Relaxed structures from a DFT study of the ligand transfer F* + AlCl(CH3)2 → CH3* + AlFCl(CH3), which hands CH3 to a top Ga atom (originally bonded to 3 F and 2 O; already with 1 CH3 in place of as many F) on fluorinated β-Ga2O3(010), with 11.6 F per nm²

They can include metastable forms and reference structures, such as a clean host or a free molecule. Learned potentials proposed many of the starting structures, and made any amorphous part.

A slab (AlC3ClF31Ga48H9O56), relaxed in r2SCAN+rVV10 with the first 48 atoms held:
149
Lattice="11.595 0 0 -2.9132 11.8541 0 0 0 27.5" pbc="T T F"
F 0.421 1.846 6.002
F 6.207 1.847 6.006
F 2.45 10.017 6.001
F 8.243 10.016 6
F 1.438 5.93 6.186
F 7.235 5.929 6.186
F 4.337 5.929 6.371
F 10.134 5.93 6.371
Ga 0.072 5.023 7.224
Ga 5.868 5.022 7.224
Ga 2.802 6.839 7.224
Ga 8.6 6.838 7.224
F 1.545 0.019 7.572
F 7.342 0.02 7.572
Ga 1.18 1.976 7.566
Ga 6.975 1.976 7.567
O 1.456 3.825 7.609
F 4.438 3.794 7.647
O 7.253 3.825 7.608
F 10.237 3.793 7.646
O 1.418 8.035 7.608
O 7.216 8.034 7.609
F -1.565 8.067 7.646
F 4.232 8.066 7.645
Ga 1.692 9.885 7.566
Ga 7.489 9.884 7.566
F 1.327 11.842 7.574
F 7.126 11.844 7.573
O 0.003 5.939 8.832
O 2.871 5.923 8.832
O 5.801 5.938 8.832
O 8.669 5.922 8.832
O 2.711 2.022 8.922
O 8.508 2.022 8.923
Ga 2.882 4.02 8.894
Ga 8.68 4.019 8.893
Ga -0.009 7.841 8.893
Ga 5.79 7.84 8.894
O 0.161 9.838 8.921
O 5.959 9.839 8.92
Ga 4.268 1.071 9.055
Ga 10.066 1.071 9.054
O 0.104 1.823 9.086
O 5.9 1.823 9.087
O 2.77 10.037 9.085
O 8.567 10.038 9.085
Ga -1.396 10.79 9.053
Ga 4.402 10.79 9.053
Ga 5.75 4.847 10.323
Ga -0.042 4.859 10.335
Ga 2.914 7.008 10.321
Ga 8.712 7.006 10.323
O 4.142 3.974 10.396
O 9.949 3.971 10.388
O -1.278 7.89 10.381
O 4.517 7.898 10.375
O 1.53 3.857 10.477
O 7.329 3.852 10.469
O 1.339 8.011 10.469
O 7.137 8.006 10.467
O 4.266 0.065 10.594
O 10.065 0.056 10.58
Ga 1.341 1.87 10.563
Ga 7.133 1.865 10.564
Ga 1.533 10.008 10.559
Ga 7.328 9.999 10.555
O -1.395 11.808 10.575
O 4.413 11.806 10.576
Ga 2.96 4.077 11.934
Ga 8.771 4.071 11.909
O 0.039 5.862 11.894
O 5.84 5.869 11.868
O 2.815 5.998 11.867
O 8.623 5.994 11.872
Ga -0.092 7.785 11.895
Ga 5.698 7.785 11.889
O 2.779 2.078 11.976
O 8.578 2.078 11.99
O 0.095 9.789 11.978
O 5.895 9.781 11.981
Ga 10.156 1.087 12.111
O 5.964 1.944 12.083
O 0.17 1.96 12.092
O 2.713 9.902 12.077
O 8.503 9.891 12.072
Ga -1.487 10.771 12.096
Ga 4.319 10.778 12.103
Ga 4.349 1.08 12.151
O 4.173 4.096 13.434
O 9.972 4.09 13.435
Ga 0.027 4.82 13.42
Ga 5.803 4.834 13.386
Ga 2.838 7.033 13.382
Ga 8.653 7.029 13.384
O -1.33 7.825 13.381
O 4.468 7.808 13.372
O 7.375 3.91 13.48
O 7.081 7.948 13.512
O 1.272 7.982 13.502
Ga 1.441 9.994 13.546
Ga 7.243 9.985 13.546
O 10.12 0.035 13.615
Ga 1.457 1.868 13.561
Ga 7.216 1.865 13.569
O 1.595 3.898 13.55
O -1.468 11.8 13.613
O 4.371 11.81 13.623
O 4.339 0.025 13.657
O 2.828 2.048 14.821
F 5.75 2.075 14.825
F -0.027 2.048 14.896
O 8.6 2.12 14.886
Ga 8.753 3.996 14.894
F 5.915 5.929 14.861
F 0.089 5.952 14.871
F 2.755 6.035 14.867
F 8.658 5.968 14.883
Ga -0.19 7.896 14.872
Ga 5.6 7.872 14.867
O 5.915 9.727 14.887
O 0.118 9.762 14.917
F 2.925 9.794 14.892
F 8.717 9.753 14.862
Ga 3.094 3.925 15.002
Ga 10.023 1.041 15.19
Ga -1.362 10.794 15.17
Ga 4.487 10.792 15.176
Ga 4.228 0.95 15.318
F 9.999 4.123 16.364
F 7.59 4.192 16.442
F 4.815 7.734 16.422
F -0.993 7.775 16.422
F 7.28 11.798 16.507
F -1.496 11.753 16.597
F 4.309 11.775 16.58
C 3.587 4.246 16.844
H 4.106 5.198 16.935
C 4.403 0.294 17.115
H 1.641 11.071 17.131
H 4.221 3.434 17.203
H 2.683 4.271 17.454
H 3.481 0.537 17.639
H 5.262 0.775 17.578
Al 8.824 4.212 17.746
H 8.979 6.713 18.03
Cl 8.877 2.285 18.58
C 8.849 5.868 18.71
H 7.917 6.019 19.261
H 9.661 5.91 19.44

A slab (AlC3ClF31Ga48H9O56), relaxed in r2SCAN+rVV10 with the first 48 atoms held:
149
Lattice="11.595 0 0 -2.9132 11.8541 0 0 0 27.5" pbc="T T F"
F 0.421 1.846 6.002
F 6.207 1.847 6.006
F 2.45 10.017 6.001
F 8.243 10.016 6
F 1.438 5.93 6.186
F 7.235 5.929 6.186
F 4.337 5.929 6.371
F 10.134 5.93 6.371
Ga 0.072 5.023 7.224
Ga 5.868 5.022 7.224
Ga 2.802 6.839 7.224
Ga 8.6 6.838 7.224
F 1.545 0.019 7.572
F 7.342 0.02 7.572
Ga 1.18 1.976 7.566
Ga 6.975 1.976 7.567
O 1.456 3.825 7.609
F 4.438 3.794 7.647
O 7.253 3.825 7.608
F 10.237 3.793 7.646
O 1.418 8.035 7.608
O 7.216 8.034 7.609
F -1.565 8.067 7.646
F 4.232 8.066 7.645
Ga 1.692 9.885 7.566
Ga 7.489 9.884 7.566
F 1.327 11.842 7.574
F 7.126 11.844 7.573
O 0.003 5.939 8.832
O 2.871 5.923 8.832
O 5.801 5.938 8.832
O 8.669 5.922 8.832
O 2.711 2.022 8.922
O 8.508 2.022 8.923
Ga 2.882 4.02 8.894
Ga 8.68 4.019 8.893
Ga -0.009 7.841 8.893
Ga 5.79 7.84 8.894
O 0.161 9.838 8.921
O 5.959 9.839 8.92
Ga 4.268 1.071 9.055
Ga 10.066 1.071 9.054
O 0.104 1.823 9.086
O 5.9 1.823 9.087
O 2.77 10.037 9.085
O 8.567 10.038 9.085
Ga -1.396 10.79 9.053
Ga 4.402 10.79 9.053
Ga 5.749 4.84 10.317
Ga -0.031 4.851 10.317
Ga 2.913 7.008 10.325
Ga 8.711 7.017 10.315
O 4.144 3.97 10.392
O 9.958 3.964 10.363
O -1.286 7.911 10.378
O 4.519 7.891 10.377
O 7.332 3.839 10.469
O 1.533 3.851 10.468
O 1.341 8.018 10.469
O 7.136 8.014 10.468
O 4.274 0.066 10.598
O 10.06 0.069 10.605
Ga 7.133 1.848 10.572
Ga 1.345 1.867 10.554
Ga 1.541 10.012 10.565
Ga 7.319 10.011 10.556
O -1.385 11.806 10.565
O 4.413 11.799 10.589
Ga 2.973 4.069 11.943
Ga 8.774 4.065 11.854
O 0.038 5.89 11.853
O 5.858 5.856 11.858
O 2.797 5.991 11.862
O 8.632 5.989 11.858
Ga -0.097 7.805 11.889
Ga 5.697 7.775 11.893
O 2.793 2.065 11.963
O 8.59 2.077 12.023
O 0.102 9.785 11.992
O 5.885 9.786 11.992
O 0.175 1.941 12.072
O 5.971 1.94 12.101
O 2.72 9.919 12.078
O 8.485 9.918 12.081
Ga -1.483 10.763 12.073
Ga 4.32 10.8 12.149
Ga 4.355 1.069 12.165
Ga 10.168 1.064 12.177
O 10.024 4.095 13.338
O 4.164 4.101 13.445
Ga 0.081 4.833 13.352
Ga 5.784 4.838 13.383
Ga 2.813 6.99 13.398
Ga 8.636 7.033 13.363
O 4.46 7.71 13.369
O -1.344 7.823 13.388
Ga 1.468 1.884 13.528
O 1.617 3.901 13.477
O 7.375 3.92 13.493
O 7.06 7.923 13.489
O 1.265 7.978 13.521
Ga 7.22 1.883 13.593
Ga 1.497 9.991 13.586
Ga 7.207 9.987 13.553
O -1.439 11.807 13.575
O 4.36 0.025 13.685
O 10.152 0.054 13.737
O 4.431 11.846 13.663
F -0.088 2.086 14.76
O 2.802 2.062 14.819
Ga 8.859 4.022 14.755
F 0.022 5.948 14.811
F 3.005 9.735 14.781
O 5.851 9.663 14.836
F 8.706 9.669 14.816
F 5.744 2.057 14.868
F 5.938 5.899 14.884
F 8.584 5.922 14.871
F 2.687 5.986 14.893
Ga 5.557 7.837 14.867
Ga -0.189 7.904 14.866
O 0.103 9.777 14.945
O 8.587 2.219 14.971
Ga 3.073 3.92 15.078
Ga -1.399 10.779 15.096
Ga 4.215 0.948 15.338
Ga 4.575 10.884 15.279
Ga 10.022 1.085 15.353
F 1.073 3.959 16.249
F 9.929 4.358 16.283
F 6.133 11.694 16.262
F -2.1 11.697 16.401
F -0.872 7.703 16.468
F 4.855 7.678 16.463
F 3.558 11.661 16.466
H 5.077 3.879 16.644
C 4.036 4.19 16.747
H 4.013 5.238 17.037
C 3.911 0.352 17.147
H 1.173 11.138 17.248
Al -0.264 3.942 17.287
H 2.891 0.608 17.429
H 3.568 3.582 17.522
Cl 10.654 1.835 17.552
H 4.622 0.873 17.787
H -0.062 6.031 18.653
C -0.159 4.971 18.899
H 0.704 4.692 19.508
H -1.051 4.857 19.519

A slab (C2F30Ga48H6O56), relaxed in r2SCAN+rVV10 with the first 48 atoms held:
142
Lattice="11.595 0 0 -2.9132 11.8541 0 0 0 27.5" pbc="T T F"
F 0.421 1.846 6.002
F 6.207 1.847 6.006
F 2.45 10.017 6.001
F 8.243 10.016 6
F 1.438 5.93 6.186
F 7.235 5.929 6.186
F 4.337 5.929 6.371
F 10.134 5.93 6.371
Ga 0.072 5.023 7.224
Ga 5.868 5.022 7.224
Ga 2.802 6.839 7.224
Ga 8.6 6.838 7.224
F 1.545 0.019 7.572
F 7.342 0.02 7.572
Ga 1.18 1.976 7.566
Ga 6.975 1.976 7.567
O 1.456 3.825 7.609
F 4.438 3.794 7.647
O 7.253 3.825 7.608
F 10.237 3.793 7.646
O 1.418 8.035 7.608
O 7.216 8.034 7.609
F -1.565 8.067 7.646
F 4.232 8.066 7.645
Ga 1.692 9.885 7.566
Ga 7.489 9.884 7.566
F 1.327 11.842 7.574
F 7.126 11.844 7.573
O 0.003 5.939 8.832
O 2.871 5.923 8.832
O 5.801 5.938 8.832
O 8.669 5.922 8.832
O 2.711 2.022 8.922
O 8.508 2.022 8.923
Ga 2.882 4.02 8.894
Ga 8.68 4.019 8.893
Ga -0.009 7.841 8.893
Ga 5.79 7.84 8.894
O 0.161 9.838 8.921
O 5.959 9.839 8.92
Ga 4.268 1.071 9.055
Ga 10.066 1.071 9.054
O 0.104 1.823 9.086
O 5.9 1.823 9.087
O 2.77 10.037 9.085
O 8.567 10.038 9.085
Ga -1.396 10.79 9.053
Ga 4.402 10.79 9.053
Ga -0.039 4.856 10.33
Ga 5.75 4.85 10.326
Ga 2.913 7.008 10.322
Ga 8.712 7.004 10.326
O 4.144 3.975 10.395
O 9.951 3.97 10.38
O -1.281 7.893 10.38
O 4.518 7.893 10.377
O 1.532 3.856 10.477
O 7.329 3.852 10.473
O 1.338 8.011 10.468
O 7.136 8.005 10.469
O 4.269 0.063 10.594
O 10.062 0.057 10.582
Ga 1.344 1.87 10.562
Ga 7.133 1.863 10.565
Ga 1.532 10.006 10.557
Ga 7.327 9.999 10.555
O -1.393 11.807 10.574
O 4.41 11.805 10.578
Ga 2.972 4.076 11.938
Ga 8.774 4.069 11.898
O 0.047 5.87 11.882
O 5.847 5.865 11.877
O 2.82 5.998 11.868
O 8.624 5.989 11.875
Ga -0.1 7.788 11.896
Ga 5.699 7.782 11.892
O 2.783 2.078 11.974
O 8.576 2.079 11.989
O 0.091 9.787 11.978
O 5.894 9.781 11.983
Ga 10.155 1.086 12.114
O 0.174 1.949 12.089
O 5.963 1.953 12.086
O 2.71 9.896 12.075
O 8.499 9.896 12.074
Ga -1.489 10.772 12.095
Ga 4.315 10.775 12.104
Ga 4.351 1.08 12.151
O 4.186 4.095 13.437
O 10.015 4.067 13.382
Ga 0.055 4.833 13.405
Ga 5.82 4.832 13.397
Ga 2.836 7.037 13.381
Ga 8.642 7.012 13.399
O -1.341 7.812 13.384
O 4.468 7.808 13.374
O 1.609 3.898 13.544
O 7.396 3.91 13.524
O 7.075 7.944 13.517
O 1.264 7.978 13.503
Ga 1.437 9.991 13.544
Ga 7.238 9.986 13.547
O 10.12 0.038 13.625
Ga 1.456 1.864 13.558
Ga 7.208 1.869 13.573
O -1.467 11.797 13.612
O 4.363 11.81 13.621
O 4.341 0.023 13.653
O 2.825 2.046 14.817
F 5.739 2.072 14.841
F -0.038 2.056 14.886
O 8.567 2.107 14.89
Ga 8.883 3.968 14.873
F 0.067 5.944 14.87
F 5.896 5.919 14.885
F 8.586 5.926 14.877
F 2.745 6.032 14.862
Ga -0.199 7.892 14.875
Ga 5.595 7.875 14.871
O 5.912 9.733 14.893
O 0.114 9.762 14.912
F 2.922 9.786 14.883
F 8.704 9.756 14.861
Ga 3.094 3.925 15
Ga 10.016 1.054 15.194
Ga -1.366 10.786 15.167
Ga 4.478 10.793 15.175
Ga 4.218 0.941 15.316
F 9.707 4.068 16.407
F 4.791 7.749 16.418
F -1.022 7.807 16.412
F 10.109 0.027 16.572
F -1.572 11.755 16.58
F 4.246 11.765 16.58
C 3.55 4.229 16.853
H 3.99 5.215 16.986
C 4.337 0.256 17.107
H 1.588 11.034 17.106
H 4.243 3.458 17.192
H 2.641 4.155 17.452
H 3.395 0.478 17.603
H 5.173 0.735 17.611
